KCu6O8 (P42/nmc), (001) surface, slab: large / r2SCAN / ΔE_F* (r2SCAN) 0.45 eV
LiThCu₄ (No. 216), (111) surface / r2SCAN (remark: on the Cu side of (111), C next to Th, H to Cu) / energy of dissociatively adsorbed CH₄ with adjacent fragments, using the r²SCAN functional -0.07 eV
WBSe₃ (No. 160) / HSE06+D3 / cell volume per atom 17.5 A^3/atom
SrAgCuGeS₄ (No. 82) / the study of doping limits (r2SCAN, against HSE06's band edges) / depth of the n-type pinning level below the bottom of the conduction band 1.33 eV
LaAgTeS (No. 166) / r2SCAN+rVV10 / elongation of the Wulff polyhedron 1 / flatness of the equilibrium crystal habit 1.28 / Wulff area fraction of the main facet family 70 % / area-averaged γ of the equilibrium crystal shape (ECS) 0.44 J m⁻² / formation energy ΔEf for a 5 nm crystallite -1.372 eV/atom / sphericity of the Wulff shape 0.84
BaSrHfSnO₆ (No. 216) / r2SCAN+U, at the ground state's structure / estimated E_CBM − E_5d for Eu²⁺ 0.18 eV
K₂CaOsO₆ (No. 225) / r2SCAN / decomposition energy per O₂ released 2.73 eV per molecule / first-stage gravimetric O₂ release capacity 2.6 %
K₂BaAu₄ (No. 71) / r2SCAN / G 10 GPa / Young's modulus 27 GPa
SrAg7FeV7F48 (C2/m) / r2SCANh / cell volume per atom 13.3 A^3/atom
fcc Ni, (111) surface / r2SCAN / surface energy 2.13 J m⁻²; vs experimental value: Ni (Fm-3m): mean surface energy 1.86 J/m² (in ultra high vacuum or helium)
orthorhombic LiCuVO₄ / r2SCAN+U / crystallographic density Dx 4.34 g/cm³ / ΔE vs. competing phases 5 meV per atom
MoAs₂Te₂ (No. 156) / DD-r2SCANH with spin-orbit coupling / calculated band gap 0.91 eV
La3InO6 (P21/c) / r2SCAN / total magnetic moment per atom 0.00 μ_B/atom
Zr₃Co₄Al₈ (No. 225) / r2SCAN / formation energy per atom -0.56 eV/atom
K2Y2Se3 (R-3m) / r2SCAN+rVV10 / G 9 GPa / Young's modulus 23 GPa
Ti₂VBC₂ (No. 63), (111) surface / r2SCAN / electron work function 4.34 eV